DFT results

Within BEEF-vdW, the (11$\bar{2}$0) facet of trigonal Hf$_{3}$Co$_{2}$NiSi$_{3}$ (space group P3m1, No. 156) (film 7.9 angstroms in thickness) is found to have a work function Φ of 4.15 eV. Within r2SCAN, the (110) surface of MoRh2Zn (space group P4/mmm) (3.9 Å film) is found to have a work function Φ of 4.65 eV. Within r2SCAN, the (110) facet of tetragonal FeCo$_{2}$Pt$_{3}$Ni$_{2}$ (space group P4mm, No. 99) (film 7.6 angstroms in thickness) is found to have a work function Φ of 5.00 eV. The (010) facet of orthorhombic BaPd$_{2}$Ga (space group Pmmn, No. 59) (film 13.9 angstroms in thickness) was studied in r2SCAN, where its work function Φ equals 3.39 eV. Within PBEsol, a (110) film of MnFe$_{3}$PtPd (with a thickness of about 8 Å, orientation given in the ordered crystal's own axes) (remark: doubtful) is found to have a work function Φ of 5.00 eV. A (110) film of PtNiAl$_{2}$ (thickness ≈ 8 Å) was studied in PBEsol, where its work function Φ equals 4.85 eV. Within SG4, the (10$\bar{1}$0) facet of hexagonal ScAu$_{5}$ (space group P$\bar{6}$2m, No. 189) (film 8.6 angstroms in thickness) is found to have a work function Φ of 4.65 eV. The (100) facet of monoclinic In$_{3}$Ga$_{2}$Sn$_{2}$ (space group C2/m, No. 12) (film 10.2 angstroms in thickness) was studied in r²SCAN+SOC (remark: doubtful), where its work function Φ equals 3.98 eV. Within r2SCAN, the (10$\bar{1}$1) facet of rhombohedral Au$_{7}$Ag$_{6}$ (space group R$\bar{3}$m, No. 166) (film 4.6 angstroms in thickness) (remark: doubtful) is found to have a work function Φ of 4.86 eV. The (100) facet of monoclinic Pt$_{5}$Al (space group C2/m, No. 12) (film 11.5 angstroms in thickness) was studied in HISS, where its work function Φ equals 5.46 eV. Within PBEsol, the (11-20) surface of Sr2PtNiO6 (space group R-3) (8.3 Å film) is found to have a work function Φ of 5.59 eV. Within HISS, the (100) facet of tetragonal HfNb$_{2}$CN$_{2}$ (space group I4mm, No. 107) (film 9.4 angstroms in thickness) is found to have a work function Φ of 3.36 eV. A (100) film of BaPd$_{2}$Sb$_{2}$ (thickness ≈ 7 Å, Pt substituted for the outermost Pd) was studied in HSEsol (remark: doubtful), where its work function Φ equals 3.87 eV. Within HISS, the (100) facet of monoclinic ZrPd$_{6}$Au$_{2}$ (space group C2/m, No. 12) (film 16.8 angstroms in thickness) is found to have a work function Φ of 4.76 eV. The (100) facet of tetragonal IrRh$_{2}$Zn (space group I4/mmm, No. 139) (film 7.6 angstroms in thickness) was studied in r²SCAN+rVV10, where its work function Φ equals 5.10 eV. A (100) film of ScAu$_{8}$Ag$_{2}$ (roughly 14 angstroms thick, using the ordered phase's crystallographic axes, outermost silver atoms replaced by zinc) was studied in vdW-DF-cx, where its work function Φ equals 4.20 eV. A (100) film of LaIrAl$_{3}$ (thickness ≈ 9 Å, In substituted for the outermost Al) was studied in HSE06, where its work function Φ equals 3.89 eV. Within LDA, the (100) facet of tetragonal CaCu$_{9}$Cd$_{2}$ (space group P4/mbm, No. 127) (film 8.3 angstroms in thickness) is found to have a work function Φ of 4.47 eV. Within PBEsol, the (10-10) surface of Ti6PtTe2 (space group P-62m) (12.5 Å film) is found to have a work function Φ of 3.81 eV. The (10$\bar{1}$1) facet of rhombohedral RuNi$_{2}$Cu$_{2}$ (space group R$\bar{3}$m, No. 166) (film 8.8 angstroms in thickness) was studied in TM, where its work function Φ equals 4.76 eV. Within HSE06, a (10-10) film of Mg$_{3}$Sc$_{3}$Pd$_{2}$Au (roughly 12 angstroms thick, using the ordered phase's crystallographic axes, outermost magnesium atoms replaced by indium) is found to have a work function Φ of 3.73 eV. Within r²SCAN+rVV10, a sheet of rhombohedral CdSnSeTe (space group R3m, No. 160) (layer count 4) (remark: doubtful) is found to have a work function Φ of 4.51 eV. The (110) facet of tetragonal TiNbMoAl (space group P4mm, No. 99) (film 6.9 angstroms in thickness) was studied in PBEsol, where its work function Φ equals 4.65 eV. Within PBEsol, the (110) facet of tetragonal Ir$_{4}$CuAl$_{5}$ (space group P4/mmm, No. 123) (film 6.3 angstroms in thickness) is found to have a work function Φ of 5.02 eV.